{"compound": "Cu3VS3Se", "space_group": "R3m", "system": "-0.75% uniaxial strain along [11-20]", "method": "WC", "energy relative to the unstrained structure [meV atom⁻¹]": 0.186, "uniaxial stress (tension positive) [GPa]": -0.397}
{"compound": "HfTiSnPtSe8", "space_group": "P2/m", "method": "HSE06+D3(BJ)", "volume [Å^3/atom]": 22.3}
{"compound": "Cd2HgZn2S5", "space_group": "R3m", "method": "r2SCAN+D3(BJ)+SOC", "formation energy [eV per atom]": -0.77}
{"compound": "Ca2Sn3O8", "space_group": "C2/m", "system": "under uniaxial strain of +1% in the [010] direction", "method": "DFT-HSE06", "calculated bandgap energy [eV]": 4.28}
{"compound": "B4P3Sb", "space_group": "Amm2", "system": "+0.75% uniaxial strain along [001]", "method": "DFT-PBEsol", "wavenumber of the lowest-lying optical phonon at the Brillouin zone centre (negative if imaginary) [cm⁻¹]": 126.5, "κl,avg (300 K) [W m⁻¹ K⁻¹]": 159.0, "isotopically pure lattice thermal conductivity κ_pure at 300 K, averaged over x, y and z [W m⁻¹ K⁻¹]": 180.9}
{"compound": "NbNiGe", "space_group": "P63mc", "method": "DFT-r2SCAN", "calculated bandgap energy [eV]": 0.00}
{"compound": "Ca6S5Se", "space_group": "C2/m", "method": "DFT-r2SCAN", "low-frequency dielectric constant": 10.9}
{"compound": "SiGe3S4Se4", "space_group": "P1", "method": "PET-OMat-S (machine-learned potential)", "transverse elastic wave velocity in the polycrystal [km/s]": 1.844, "Debye temperature from elastic constants [K]": 201.6}
{"compound": "Cs2AcLaSe3S", "space_group": "Pm", "method": "TM", "remark": "doubtful", "electron effective mass [m_e]": 0.54}
{"compound": "PtSiGe", "space_group": "Pmn21", "method": "MACE-MPA-0 (machine-learned potential)", "VRH shear modulus G [GPa]": 46.43, "E_VRH [GPa]": 124.5, "maximum zone-centre vibrational frequency of the computational cell [cm⁻¹]": 375.9, "ν_VRH": 0.340, "longitudinal wave speed cL in a polycrystal [km/s]": 4.483, "transverse elastic wave velocity in the polycrystal [km/s]": 2.205}
{"compound": "Li3Ag2AuAt6", "space_group": "P31m", "method": "DD-RSH-CAM", "calculated lowest direct band-gap energy E_dir [eV]": 2.617}
{"compound": "divanadium pentasulfide", "space_group": "P21/m", "system": "+1% (001) biaxial strain, out-of-plane dimension fixed", "method": "r2SCAN+D3(BJ)", "average nearest-neighbour interatomic distance [Å]": 2.154, "shortest V–neighbor distance in the first coordination shell [Å]": 2.026, "maximum first-shell bond length around vanadium [Å]": 2.656}